Simulation summary

When an O atom (bonded to 2 Ga and 1 Zn; 3.56 Å from the defect) at an O vacancy holding one H (charge +1; as H on metal; the missing O was bonded to 2 Ga and 1 Zn; nearest metals Ga at 1.7 Å, Zn at 2.2 Å, Ga at 2.2 Å, Zn at 2.8 Å and Ga at 3.2 Å) in amorphous multicomponent oxide with In, Ga and Zn cations in a mole ratio of 2:3:1 is calculated with HSE06 on r2SCAN geometries (remark: such values missed their lab check; a learned potential made the glass; includes a lasting rearrangement of the glass), the nuclear quadrupole coupling constant C_Q of ¹⁷O is 5.53 MHz.
When the gas-phase proton-transfer reaction BBrF₂ + HF → BF₃ + HBr is calculated with ωB97X-D3(BJ), the S(TS) − S(separated reactants) at 298 K and 1 bar on the singlet spin surface is -143.3 J/(mol K) and the ZPE(TS) − ΣZPE(isolated reactants) for the singlet path is -3.0 kJ/mol.
We ran HISS on the Ti-for-Si substitution in the near-interface region of SiO₂ on polar-oriented 4H-SiC (in 4H-SiC, 1.3 Å from C-face SiO₂/4H-SiC(0001̄) interface 2, site coordinated by 4 C) (remark: one site in one model; one charge is only metastable; includes a wider rearrangement of the stack; not converged with the cell's size; its depth differs with its charge) and found that its Fermi level above the 4H-SiC VBM at which charge states -2 and -3 have equal formation energy is 4.47 eV.
We ran r2SCAN on r2SCAN+rVV10 geometries on a surface O atom (bonded to 4 La; 1.1 Å below the adsorbate-free surface's top heavy atom) beside reacted SiH2I2 (split into H2ISi (on La and O) and I (on La)) on bare (0001)-oriented slab of hexagonal La₂O₃ (θ = 0.83 nm⁻²) (remark: other products may be lower) and found that its Bader charge on O in the ground state is -1.35 e.
When thermal ALD of ZrAl3 on Al-terminated D023-ZrAl3(110) from ZrCpCl3, then Al(N(CH3)2)3, then H2 (doses: 10 Pa for 2 s then 100 Pa for 10 s then 100 Pa for 10 s, with 5 s purges) is calculated with a mean-field microkinetic model on RPBE//rev-vdW-DF2 (worse than guessing on published processes) (remark: this model missed its lab check; the model has no sink for the precursor's carbon, so any that stays limits growth; saturation is unsure, as dense layers rebuild the surface; no growth of ZrAl3, with solid C favoured; that may be false, as this functional puts deposition too far uphill; not yet steady), the net Al GPC at 200 °C is 0.083 atoms/nm² and the net Zr GPC at 200 °C is 0.00 atoms/nm².
We ran DD-RSH-CAM on W on Ba's site in rhombohedral BaTiO3 [R3m] (remark: spin-orbit coupling matters here, and is left out; less sure for a partly filled d or f shell) and found that its transition level ε(+4/+3) measured from the VBM is 3.40 eV, its transition level ε(+4/+3) measured down from the CBM is 1.79 eV, its transition level ε(+3/+2) measured from the VBM is 3.72 eV and its transition level ε(+3/+2) measured down from the CBM is 1.47 eV.
We ran r2SCAN on an isolated [100] wire in vacuum, 0.83 nm in diameter, of purple plague [Fm3̄m, No. 225] (wire stoichiometry Al₁₂Au₆, 18 atoms in the 1D unit cell) (remark: not checked against measurements) and found that its E − E_bulk per atom at 0 K is 0.822 eV per atom and its energy relative to bulk, normalised to the nominal surface area (T = 0 K) is 1.51 J m-2.
We ran rev-vdW-DF2 on the SiI₃N(C(CH₃)(NCH₃))(CH₃) fragment on Co–Si-terminated CoSi₂ (110) (remark: a lower, chelated state may have been missed; some starts fell apart, so it may be short-lived) and found that its zero-point energy change on adsorption (ΔZPE) is -0.01 eV, its net QTAIM charge on the adsorbate is -1.15 e, its adsorption-induced work function shift Δφ for a surface area of 1.62 nm² per adsorbate is -0.57 eV and its highest unscaled harmonic adsorbate frequency ω_max is 3022 cm⁻¹.
We ran RPBE ΔSCF on r2SCAN+rVV10 geometries on a surface Mo atom (bonded to 10 Mo, and to N of the adsorbate; 0.1 Å above the adsorbate-free surface's top heavy atom) beside intact adsorbed SiH2(NMe2)2 on pristine molybdenum (110) substrate (θ = 0.89 nm⁻²) (remark: its lab check passed, but had no case like this) and found that its Mo 3d5/2 binding energy (referenced to the Fermi level, calibrated to one measured line) is 227.82 eV and its Mo 3d5/2 relative binding energy (substrate line set to zero) is -0.07 eV.
We ran LAK on r2SCAN geometries on an O atom (bonded to 1 Ga and 2 Zn; 3.12 Å from the defect) at an O vacancy (charge 0; the missing O was bonded to 3 Ga; nearest metals Ga at 1.5 Å, Ga at 1.9 Å, Ga at 2.1 Å, Zn at 3.2 Å and Zn at 3.6 Å) in amorphous Ga-Zn-O with Ga:Zn = 1:1 (remark: such values missed their lab check; a learned potential made the glass; includes a lasting rearrangement of the glass) and found that its nuclear quadrupole coupling constant C_Q of ¹⁷O is 4.27 MHz.
We ran LAK on r2SCAN geometries on a Zn atom (bonded to 4 O; 3.83 Å from the defect) at interstitial H (charge -1; as H on metal; nearest metals Zn at 1.7 Å, Ga at 1.7 Å, Ga at 2.8 Å, Ga at 3.0 Å and Ga at 3.4 Å) in amorphous Ga-Zn oxide (Ga:Zn = 2:1) (remark: such values missed their lab check; a learned potential made the glass; usually not the lowest form at this charge) and found that its ⁶⁷Zn quadrupolar coupling constant C_Q is 15.4 MHz.
When substitutional Hf on the Ru site in amorphous Ru₅₀Ti₅₀ (sample mean, one value per site) is calculated with PBEsol on r2SCAN geometries (remark: not checked against measurements; a learned potential made the glass; some hops end in hardly any well; only 2 sites gave a value; sites were chosen for an easy hop of the host's atom), the vacancy exchange barrier with a neighboring Ru vacancy is 0.30 eV.
We ran r2SCAN ΔSCF on r2SCAN+rVV10 geometries on an N atom (bonded to P and 3 In of the surface) of reacted NF3 (split into N (on In and P), 2 × F (on P) and F (on In)) on bare InP (110) substrate (θ = 0.68 nm⁻²) (remark: its lab check passed, but had no case like this; other products may be lower) and found that its N 1s binding energy (referenced to the vacuum level of the adsorbate-free surface, calibrated to one measured line) is 402.07 eV.
When a zero-bias MIM junction of FE Hf₀.₅Zr₀.₅O₂(111) (Pca2_1) with Ru(0001) on both sides (6 cation planes thick, ordered alloy, hcp Ru strained to fit the film, abrupt single-domain model, polarization counted from cubic fluorite, with Zr in place of all the outermost cations at its top interface) is calculated with LDA on r2SCAN+rVV10 geometries (remark: not checked against measurements; such voltages were far off in lab checks, mostly with the wrong sign), the built-in voltage V_bi (top minus bottom electron barrier, D = 0) is 0.04 V.
When an O atom (bonded to 1 Ga and 3 Zn; 3.08 Å from the defect) at an O vacancy holding one H (charge +1; as H on metal; the missing O was bonded to 4 Zn; nearest metals Zn at 1.9 Å, Zn at 2.0 Å, Zn at 2.0 Å, Zn at 2.4 Å and Zn at 3.1 Å) in amorphous Ga-Zn-O with Ga:Zn = 1:5 is calculated with HSE06 on r2SCAN geometries (remark: such values missed their lab check; a learned potential made the glass), the nuclear quadrupole coupling constant C_Q of ¹⁷O is 5.58 MHz.
When oxygen-vacancy–sulfur complex near the amorphous SiO₂/amorphous InGaZnO₄ interface (model no. 2) (at a depth of 1.3 Å in amorphous InGaZnO₄ from interface 2) is calculated with HISS (remark: one site in one model; a lower structure may be missing; the passivant doesn't stay bonded at the defect; an unsure charge correction; its depth differs with its charge; not checked against measurements), the sulfur binding energy (positive when bound, relative to the free atom) for E_F at the top of the valence band of amorphous InGaZnO₄ is 11.85 eV and the energy gain on capture of a free S atom (positive if bound), Fermi level at the centre of the a-InGaZnO₄ gap is 4.74 eV.
We ran HSE06-D3(BJ)//r2SCAN+rVV10 with a CCSD(T) cluster correction on the etch step (*O)3SiBr + HCl(g) → (*O)2SiBrCl + *OH (HCl breaking the Si-O back bond) on hydroxylated (101) face of α-cristobalite (SiO₂) bearing 4.9 Q³ silanols per nm² (periodic slab with a lateral area of 1.63 nm²) (remark: not checked against measurements) and found that its adsorption energy of the pre-reaction complex (negative if exothermic) is -0.47 eV.
We ran r2SCAN on wurtzite GaN alloyed with Sr and Ti at 25% and 25% of the cation sites, respectively (fully relaxed, single Ga₂₄Sr₁₂Ti₁₂N₄₈ SQS) (remark: not checked against measurements) and found that its √(C_33^D/ρ) is 6.38 km/s.
We ran HSE06 on a complex of a substitutional Sr impurity at the Zr site and a substitutional F impurity at the O site in monoclinic zirconium dioxide (charge 0, spin 1/2, on the O site with 3 Zr at a mean 2.09 Å, about C1 symmetry, nucleus: O with 2 Zr at 2.05 to 2.12 Å, 1 O at 2.09 Å and 1 Sr at 2.38 Å, with the most spin) (remark: this charge is never the stable one) and found that its integrated p spin density inside the atomic PAW sphere is 0.479 electrons.
We ran r2SCAN+rVV10 on the etch step (*Ge)2(*GeH)Ge• + CF4(g) → (*Ge)2(*GeH)GeF + CF3(g) (the dangling bond taking F from CF4) on H/Ge(100)-(2×1) with H-Ge-Ge-H dimers (periodic slab with a lateral area of 1.28 nm²) and found that its Ge-F distance at the transition state (a bond that the reaction forms) is 2.06 Å, its scissile F–C bond length in the transition structure is 1.78 Å and its ν_imag(TS) (lower bound) is 576 cm⁻¹.
When an extra Mo atom in amorphous Ge2As3Se5 (charge +1, Fermi level at mid-gap, mean over cells' lowest sites) is calculated with PBEsol on r2SCAN geometries (remark: not checked against measurements; a learned potential made the glass; the guest binds to a flaw of the glass in some cells), the solution energy with bulk molybdenum as the reference state is 0.81 eV and the E_sol (ref. free Mo atom) is -6.31 eV.
When Pd on W's site in amorphous W36Si14N50 (mean over sites) is calculated with PBEsol on r2SCAN geometries (remark: not checked against measurements; a learned potential made the glass; only 2 sites gave a value; sites were chosen for an easy hop of the host's atom), the vacancy exchange barrier with a neighboring W vacancy is 1.03 eV.
When an F atom (bonded to Si of the surface; one of 2 alike) of reacted F2 (split into 2 × F (on Si)) on β-Si₃N₄ (0001) surface without adsorbates (θ = 0.67 nm⁻²) is calculated with HSE06 ΔSCF on r2SCAN+rVV10 geometries (remark: its lab check passed, but had no case like this; the surface is metastable, as it has a lower form; other products may be lower), the F 1s binding energy (referenced to the vacuum level of the adsorbate-free surface, calibrated to one measured line) is 691.25 eV.
When substitutional Ti at the Ni site 4.3 Å below the Al-terminated NiAl(100) surface is calculated with BEEF-vdW on rescaled rev-vdW-DF2 geometries (remark: the same calculation in rev-vdW-DF2 missed its lab check on pure metals; the clean slab may be magnetic), the Ti-for-Ni substitutional energy E_subst (reference states: pure solid Ti, pure ferromagnetic solid Ni) is 1.85 eV.